Within r2SCAN with spin-orbit coupling, KHgSb [P6_3/mmc] is found to have an Eg (r2SCAN+SOC) of 0.21 eV.